| crystal | space group | theory | result |
|---|---|---|---|
| TlAgHfSe3 | P21/m | r2SCAN+rVV10 | average Bader volume of Tl 29.3 Å³; average Bader volume of Ag 18.6 Å³; average Bader volume of Hf 13.3 Å³; average Bader volume of Se 29.6 Å³ |
| C9H12BrN3O4S | P-1 | r2SCAN+rVV10 | average Bader volume of C 9.0 Å³; average Bader volume of H 6.0 Å³; average Bader volume of O 16.4 Å³; average Bader volume of N 12.8 Å³; average Bader volume of S 4.5 Å³; average Bader volume of Br 32.0 Å³ |
| LiAc2Pt4Si3 | P-4m2 | r2SCAN meta-GGA | average Bader volume of Li 3.2 Å³; average Bader volume of Ac 22.9 Å³; average Bader volume of Pt 25.0 Å³; average Bader volume of Si 14.1 Å³ |
| TlNiVBr6 | C2 | r2SCAN+U+rVV10 | average Bader volume of Tl 32.6 Å³; average Bader volume of Ni 11.2 Å³; average Bader volume of V 10.3 Å³; average Bader volume of Br 35.1 Å³ |
| Ag2ZnZr2F14 | C2/m | r2SCAN meta-GGA | average Bader volume of Ag 15.3 Å³; average Bader volume of Zn 8.5 Å³; average Bader volume of Zr 9.5 Å³; average Bader volume of F 15.1 Å³ |
| Tl2Ge2Se5 | C2/c | r2SCAN+rVV10 | average Bader volume of Tl 31.1 Å³; average Bader volume of Ge 15.3 Å³; average Bader volume of Se 33.4 Å³ |
| C16H14CuN8 | P21/c | r2SCAN+rVV10 | average Bader volume of Cu 11.5 Å³; average Bader volume of C 9.3 Å³; average Bader volume of N 13.5 Å³; average Bader volume of H 5.9 Å³ |
| RbLiTlBi | R3m | r2SCAN+rVV10 | average Bader volume of Rb 32.7 Å³; average Bader volume of Li 4.4 Å³; average Bader volume of Tl 42.5 Å³; average Bader volume of Bi 57.8 Å³ |
| CrPt8 | I4/mmm | r2SCAN meta-GGA | average Bader volume of Cr 9.2 Å³; average Bader volume of Pt 15.8 Å³ |
| HfCo3B2 | P6/mmm | r2SCAN meta-GGA | average Bader volume of Hf 12.2 Å³; average Bader volume of Co 10.7 Å³; average Bader volume of B 7.9 Å³ |
| CdZn3Al8S16 | R3m | r2SCAN meta-GGA | average Bader volume of Cd 18.9 Å³; average Bader volume of Zn 13.5 Å³; average Bader volume of Al 4.6 Å³; average Bader volume of S 26.1 Å³ |
| KAsSeS | Cc | r2SCAN+rVV10 | average Bader volume of K 21.4 Å³; average Bader volume of As 25.6 Å³; average Bader volume of Se 35.1 Å³; average Bader volume of S 34.4 Å³ |
| Ni2AuGa2 | P4/mbm | r2SCAN meta-GGA | average Bader volume of Ni 12.1 Å³; average Bader volume of Au 18.8 Å³; average Bader volume of Ga 11.9 Å³ |
| Sc8As3PS4 | R-3m | r2SCAN meta-GGA | average Bader volume of Sc 10.8 Å³; average Bader volume of As 28.5 Å³; average Bader volume of P 27.2 Å³; average Bader volume of S 25.8 Å³ |
| TaFeNi14 | P4/mmm | r2SCAN meta-GGA | average Bader volume of Ta 12.1 Å³; average Bader volume of Fe 10.1 Å³; average Bader volume of Ni 11.0 Å³ |
| Hf4CuZn | P4/mmm | r2SCAN meta-GGA | average Bader volume of Hf 18.1 Å³; average Bader volume of Cu 19.1 Å³; average Bader volume of Zn 20.1 Å³ |
| YSc3(BO3)4 | R32 | r2SCAN meta-GGA | average Bader volume of Y 13.4 Å³; average Bader volume of Sc 8.4 Å³; average Bader volume of B 1.5 Å³; average Bader volume of O 14.3 Å³ |
| La6CoPt2Br3 | C2/m | r2SCAN+rVV10 | average Bader volume of La 25.0 Å³; average Bader volume of Co 26.3 Å³; average Bader volume of Pt 34.6 Å³; average Bader volume of Br 36.3 Å³ |
| Ca3Mg9Pd2 | Immm | r2SCAN meta-GGA | average Bader volume of Ca 16.6 Å³; average Bader volume of Mg 19.9 Å³; average Bader volume of Pd 54.9 Å³ |
| Pt5GaSn | P4/mmm | r2SCAN meta-GGA | average Bader volume of Pt 18.3 Å³; average Bader volume of Ga 10.1 Å³; average Bader volume of Sn 16.0 Å³ |
| Ag(NH3)2F·2NH3 | Pnna | r2SCAN+rVV10 | average Bader volume of Ag 26.8 Å³; average Bader volume of N 17.0 Å³; average Bader volume of H 3.2 Å³; average Bader volume of F 14.8 Å³ |
| La2Nb2O5S2 | I4/mmm | r2SCAN meta-GGA | average Bader volume of La 18.5 Å³; average Bader volume of Nb 10.9 Å³; average Bader volume of O 14.9 Å³; average Bader volume of S 25.5 Å³ |
| PdPt2Bi4 | C2/m | r2SCAN+rVV10 | average Bader volume of Pd 19.1 Å³; average Bader volume of Pt 23.5 Å³; average Bader volume of Bi 26.3 Å³ |
| Ag2Al2TeS3 | C2 | r2SCAN meta-GGA | average Bader volume of Ag 22.4 Å³; average Bader volume of Al 5.8 Å³; average Bader volume of Te 40.9 Å³; average Bader volume of S 29.8 Å³ |
| Sc2N | R-3m | r2SCAN meta-GGA | average Bader volume of Sc 15.4 Å³; average Bader volume of N 15.2 Å³ |
| Y5Co2Sb | Fmmm | r2SCAN meta-GGA | average Bader volume of Y 19.6 Å³; average Bader volume of Co 28.8 Å³; average Bader volume of Sb 42.6 Å³ |
| V5CP2 | Pbam | r2SCAN meta-GGA | average Bader volume of V 9.6 Å³; average Bader volume of C 11.0 Å³; average Bader volume of P 16.8 Å³ |
| Zr3Pt3Zn2Al | Amm2 | r2SCAN meta-GGA | average Bader volume of Zr 13.7 Å³; average Bader volume of Pt 26.5 Å³; average Bader volume of Zn 14.5 Å³; average Bader volume of Al 7.7 Å³ |
| KAg2MoCl8 | P-1 | r2SCAN+U+rVV10 | average Bader volume of K 22.0 Å³; average Bader volume of Ag 19.0 Å³; average Bader volume of Mo 12.2 Å³; average Bader volume of Cl 27.8 Å³ |
| ScZn5 | P6/mmm | r2SCAN meta-GGA | average Bader volume of Sc 13.0 Å³; average Bader volume of Zn 16.1 Å³ |
| Mn3InC | Pm-3m | r2SCAN meta-GGA | average Bader volume of Mn 11.9 Å³; average Bader volume of In 21.2 Å³; average Bader volume of C 11.3 Å³ |
| Ca2RhRuO6 | P21/c | r2SCAN meta-GGA | average Bader volume of Ca 11.0 Å³; average Bader volume of Rh 11.5 Å³; average Bader volume of Ru 9.9 Å³; average Bader volume of O 11.6 Å³ |